DFT results

double perovskite Cs2AgSbCl6, -1% uniaxial strain parallel to [001] / PBE / strain energy per atom: 0.239 meV/atom / σ (uniaxial, tension positive): -0.237 GPa
Hf2TaS2Se4, sheet, -0.75% biaxial strain in its plane / PET-MAD-S 1.6 (machine-learned potential) / strain energy per atom: 1.226 meV/atom / avg. in-plane σ_2D (tension > 0): -0.692 N/m
Li2SnN2 (P-3m1), strained +2.25% in shear between [0001] and [1-100] / MACE-MPA-0 (machine-learned potential) / strain energy per atom: 1.192 meV/atom / τ_shear: 1.638 GPa
Hf2SSe3 (P3m1), +2% biaxial strain in the (0001) plane, other dimensions held / r²SCAN+rVV10 / strain energy per atom: 9.117 meV/atom / average in-plane stress (tensile positive): 2.967 GPa
cubic spinel CdIn2O4, (001)-plane biaxial strain: +0.8% / PET-MAD-S 1.6 (machine-learned potential) / strain energy per atom: 0.696 meV/atom / average in-plane stress (tensile positive): 0.996 GPa
alpha-WB (I41/amd), -1% biaxial strain in the (001) plane / MACE-MPA-0 (machine-learned potential) / strain energy per atom: 4.381 meV/atom / average in-plane stress (tensile positive): -6.698 GPa
Ba2SrTi3O9 (Pm), +1.2% biaxial strain in the (001) plane / PBEsol / strain energy per atom: 1.999 meV/atom / average in-plane stress (tensile positive): 2.435 GPa
ZrSi5N8 (I-4), (001)-plane biaxial strain: -0.75% / GFN1-xTB (tight binding) / strain energy per atom: 0.851 meV/atom / average in-plane stress (tensile positive): -1.663 GPa
In2GeSiO7 (Cm), (001)-plane biaxial strain: -3% / MACE-MPA-0 (machine-learned potential) / strain energy per atom: 11.47 meV/atom / average in-plane stress (tensile positive): -4.663 GPa
L12-ordered NiPt3, (110)-plane biaxial strain: -2.4% / PBE (remark: doubtful) / strain energy per atom: 18.67 meV/atom / average in-plane stress (tensile positive): -7.859 GPa
ordered W0.75Mo0.25 (R-3m), (0001)-plane biaxial strain: +1% / EAM (force field) / strain energy per atom: 5.216 meV/atom / average in-plane stress (tensile positive): 5.225 GPa
Fe2Co3Ni3 (P-4m2), strained +4.5% in shear between [110] and [001] / PET-OMat-S (machine-learned potential) / strain energy per atom: 9.621 meV/atom / τ_shear: 6.228 GPa
CdZn2S3 (P3m1), +1.6% biaxial strain in the (0001) plane, other dimensions held / Stillinger-Weber (force field) / strain energy per atom: 6.618 meV/atom / average in-plane stress (tensile positive): 3.052 GPa
zinc-blende GaAs (F-43m), -1.6% biaxial strain in the (001) plane / Tersoff (force field) / strain energy per atom: 5.051 meV/atom / average in-plane stress (tensile positive): -2.291 GPa
Rb2NiTe2 (Immm), +2% uniaxial strain along [010], other dimensions held / AM05 / strain energy per atom: 1.302 meV/atom / σ (uniaxial, tension positive): 0.626 GPa
Nb2AsP (Imm2), +0.8% biaxial strain in the (001) plane / PBEsol / strain energy per atom: 2.133 meV/atom / average in-plane stress (tensile positive): 2.813 GPa